trigonal Eu₅Nb₄O₁₅ (P-3m1)
functional: HSE06
computed Eg^dir: 0.71 eV

trigonal ordered Mg₀.₅Cd₀.₅Se (P3m1)
functional: HSE06
computed Eg^dir: 2.36 eV
computed band-gap energy (incl. SOC): 2.23 eV
computed minimum direct band gap with spin-orbit coupling: 2.23 eV

tetragonal Rb₂WOCl₅ (I4mm)
functional: HSE06
computed Eg^dir: 2.77 eV

cubic Y₃In₅O₁₂ (Ia-3d)
functional: HSE06
computed Eg^dir: 3.46 eV
computed band-gap energy (incl. SOC): 3.46 eV

monoclinic Na₂Al₂Se₃ (C2/m)
functional: r2SCAN
computed Eg^dir: 2.52 eV

rhombohedral NaRa₃RuO₆ (R-3c)
functional: HSE06
computed Eg^dir: 2.89 eV

CsNaHfO3 (Cmcm)
functional: r2SCAN
computed Eg^dir: 4.73 eV
computed band-gap energy (incl. SOC): 4.59 eV

monoclinic Rb₃Sm₂AcTe₆ (C2/m)
functional: HSE06
remark: 4f levels left out
computed Eg^dir: 2.60 eV
computed band-gap energy (incl. SOC): 1.84 eV
computed minimum direct band gap with spin-orbit coupling: 2.47 eV

monoclinic YSbBr₆ (C2)
functional: HSE06
computed Eg^dir: 3.84 eV
computed band-gap energy (incl. SOC): 3.49 eV
computed minimum direct band gap with spin-orbit coupling: 3.56 eV

monoclinic CaGa₂Cl₈ (C2/m)
functional: HSE06
computed Eg^dir: 5.63 eV
computed band-gap energy (incl. SOC): 5.61 eV

monoclinic LiBa₄Mo₂N₇ (P2/c)
functional: r2SCAN
computed Eg^dir: 2.24 eV

tetragonal Cd₄MnSeS₄ (I-4)
functional: HSE06
computed Eg^dir: 2.22 eV

Rb2AgEuF6 (P-1)
functional: HSE06
computed Eg^dir: 2.71 eV

monoclinic Zn₃AsP (P2₁/m)
functional: HSE06
computed Eg^dir: 0.44 eV
computed band-gap energy (incl. SOC): 0.38 eV
computed minimum direct band gap with spin-orbit coupling: 0.43 eV

monoclinic Fr₂Pu₂O₇ (C2/m)
functional: HSE06
computed Eg^dir: 2.32 eV

triclinic C₉H₁₀ClNO₂ (P-1)
functional: HSE06
computed Eg^dir: 2.98 eV
computed band-gap energy (incl. SOC): 2.95 eV

KCuPd2F8 (P-1)
functional: HSE06
computed Eg^dir: 1.96 eV

orthorhombic CsZnAlF₆ (Imma)
functional: HSE06
computed Eg^dir: 7.56 eV
computed band-gap energy (incl. SOC): 7.55 eV

orthorhombic LaMg₂TaN₄ (Pmn2₁)
functional: HSE06
computed Eg^dir: 3.71 eV
computed band-gap energy (incl. SOC): 3.42 eV
computed minimum direct band gap with spin-orbit coupling: 3.69 eV

LiMoSb2O8 (Cmmm)
functional: HSE06
computed Eg^dir: 1.09 eV

monoclinic UAs₂O₆ (C2/m)
functional: HSE06
computed Eg^dir: 3.10 eV
computed band-gap energy (incl. SOC): 2.90 eV
computed minimum direct band gap with spin-orbit coupling: 2.97 eV

NaZnAsO4 (P63)
functional: r2SCAN
computed Eg^dir: 3.66 eV

monoclinic Ba₆PtO₅ (C2/m)
functional: r2SCAN
computed Eg^dir: 2.54 eV
computed band-gap energy (incl. SOC): 2.44 eV

monoclinic K₃Er(SO₄)₃ (Pc)
functional: HSE06
remark: 4f levels left out
computed Eg^dir: 7.27 eV

monoclinic K₂InSi₄O₁₀(OH) (P2₁/m)
functional: r2SCAN
computed Eg^dir: 4.99 eV

monoclinic C₂₀H₁₄Cl₂ (P2₁/c)
functional: HSE06
computed Eg^dir: 3.20 eV
computed band-gap energy (incl. SOC): 3.14 eV

letovicite (N₃H₁₃S₂O₈)
functional: HSE06
computed Eg^dir: 7.49 eV
computed band-gap energy (incl. SOC): 7.47 eV

trigonal NaAgNpBr₆ (P-31c)
functional: HSE06
computed Eg^dir: 2.59 eV

monoclinic ordered ZrIrSb₀.₅As₀.₅ (Pm)
functional: HSE06
computed Eg^dir: 1.45 eV
computed band-gap energy (incl. SOC): 1.27 eV
computed minimum direct band gap with spin-orbit coupling: 1.27 eV

monoclinic PaIBr₆ (C2/m)
functional: r2SCAN+rVV10
computed Eg^dir: 1.72 eV
computed band-gap energy (incl. SOC): 1.53 eV

monoclinic ordered AgTe₀.₅S₀.₅ (P2₁)
functional: HSE06
computed Eg^dir: 1.61 eV
computed band-gap energy (incl. SOC): 1.08 eV
computed minimum direct band gap with spin-orbit coupling: 1.50 eV

triclinic ZrI₂ (P-1)
functional: HSE06
computed Eg^dir: 1.09 eV
computed band-gap energy (incl. SOC): 1.06 eV
measured: ZrI2 (α (β-MoTe2 type), P21/m): band gap = 0.1 eV (approximate, electrical)